Computed values

Cd4SnS5 (I4/mmm, No. 139)
functional: DFT-LDA
density of states within about 0.2 eV of the Fermi level: 0.143 states/eV per atom

Zn2InHgAl2 (P4mm)
functional: PET-OMAD-S (machine-learned potential)
energy of mixing from ZnInAl and ZnHgAl in the P4/nmm structure: 3.167 meV/atom